DFT results

Within ωB97X-D3(BJ), gaseous CoCl2(OMe2)⁺ (quintet, cation of: dichloro(dimethyl ether)cobalt) is found to have a Co-Cl distance (center to ligand) of 2.044 Å, a Co-O distance of 1.908 Å, a Cl-Co-Cl angle of 124 degrees and a Cl-Co-O angle of 118 degrees.
Within ωB97X-D3(BJ), the pre-reaction complex of the gas-phase silylation CoCl<sub>2</sub> + SiH<sub>4</sub> → Co(SiH<sub>3</sub>)Cl + HCl (quartet electronic state) is found to have a Co-Cl distance (bond that the reaction breaks) of 2.15 Å, a Co-Cl Mayer bond order (bond that the reaction breaks) of 0.99, a H-Si distance (bond that the reaction breaks) of 1.51 Å, a H-Si Mayer bond order (bond that the reaction breaks) of 0.78, a Co-Si distance (bond that the reaction forms) of 2.56 Å and a Co-Si Mayer bond order (bond that the reaction forms) of 0.32.
Within ωB97X-D3(BJ), the reactant complex of the gas-phase protolysis Co(tmeda)Cl2 + N2H4 → Co(NH2NH)(tmeda)Cl + HCl (quartet; tmeda: tetramethylethylenediamine) is found to have a Co-Cl distance (bond that the reaction breaks) of 2.31 Å, a Co-Cl Mayer bond order (bond that the reaction breaks) of 0.71, a H-N distance (bond that the reaction breaks) of 1.02 Å, a H-N Mayer bond order (bond that the reaction breaks) of 0.97, a Co-N distance (bond that the reaction forms) of 2.17 Å and a Co-N Mayer bond order (bond that the reaction forms) of 0.41.
the product complex (PC) for the ligand exchange CoCl<sub>2</sub>(g) + AlH<sub>3</sub>(g) → CoHCl(g) + AlH<sub>2</sub>Cl(g) (quartet electronic state) was studied in ωB97X-D3(BJ), where its Co-Cl distance (bond that the reaction breaks) equals 2.32 Å, its Co-Cl Mayer bond order (bond that the reaction breaks) equals 0.54, its Al-H distance (bond that the reaction breaks) equals 4.63 Å, its Al-H Mayer bond order (bond that the reaction breaks) equals 0.00, its Co-H distance (bond that the reaction forms) equals 1.56 Å and its Co-H Mayer bond order (bond that the reaction forms) equals 1.00.